First-principles data

complex of an O vacancy and 2 substitutional Al (replacing 2 neighboring Hf) close to the amorphous HfO2/amorphous SiO2 interface, z = 1.2 Å into amorphous HfO2, with z = 0 at interface 1 by HSE06 (remark: one site in one model; a metastable level; the glass itself may hold the carrier; a nearby site is lower; a lower state of another sort isn't counted; includes a wider rearrangement of the stack; this method missed its lab check) => (-1/-2) charge transition level above the a-HfO2 VBM 4.61 eV